[rev-vdW-DF2] MoCl3 surface species on an MoSi2(112) slab (tetragonal, Si-terminated) (remark: some starts fell apart, so it may be short-lived): d_min(Mo–Si), adsorbate Mo to surface Si = 2.45 Å, shortest Mo_ads–Mo_surf distance = 3.16 Å, d_min(Cl–Si), adsorbate Cl to surface Si = 2.19 Å, length of the longest Mo-Cl bond within the adsorbed species = 2.71 Å